formula & space group & theory & result \\
\hline
Sr$_{5}$PtIn$_{2}$ & #55 & r2SCAN & ω$_{p}$ 2.08 eV; r.m.s. Fermi speed 3.70 ×10⁵ m/s; ρλ 48.5 ×10⁻¹⁶ Ω m²; minimum plasma frequency 1.38 eV; largest principal plasma frequency 3.02 eV; ρ$_{0λ}$ along the best axis 27.5 ×10⁻¹⁶ Ω m² \\
Ti$_{2}$PdIn & #123 & r2SCAN & imaginary part of the interband dielectric function at 0.5 eV 75; imaginary part of the interband dielectric function at 0.75 eV 41; imaginary part of the interband dielectric function at 1 eV 26; imaginary part of the interband dielectric function at 1.25 eV 19; imaginary part of the interband dielectric function at 1.5 eV 20; imaginary part of the interband dielectric function at 2 eV 15 \\
Ti$_{2}$Ta$_{3}$Al$_{3}$ & #47 & r2SCAN & ρ × λ (worst axis) 15.9 ×10⁻¹⁶ Ω m² \\
BiSc$_{4}$Te$_{3}$ & #139 & r2SCAN+rVV10 & C11 167 GPa; C12 20.3 GPa; C13 19.5 GPa; C33 169 GPa; C44 21.3 GPa; C66 20.6 GPa \\